hexagonal Bi2Ge3O9 (space group P63/m, #176) was studied in r2SCAN, where its bulk modulus equals 50 GPa.
Within r2SCAN, tetragonal TiMoSb (space group I4/mmm, #139) is found to have a bulk modulus of 107 GPa.